Simulation summary

Crystal; System; Method; Remark; Lowest-formation-energy charge state at the VBM of orthorhombic Hf0.5Zr0.5O2 [e]; Favoured charge state with the Fermi level at the conduction band edge of orthorhombic Hf0.5Zr0.5O2 [e]
missing oxygen atom near the interface of o-Hf0.5Zr0.5O2(100) on a-SiO2; depth 1.8 Å into o-Hf0.5Zr0.5O2 measured from interface 1, 2 Hf + 1 Zr coordination; TASK; "one site in one model; shallow levels aren't counted; the defect moves or rebonds away from this site"; 2; -2